Simulation summary

According to r2SCAN+SOC, the point defect Sr_Ba in BaPt2In in #194 (site fraction 1/8) has a substitution energy of 0.08 eV.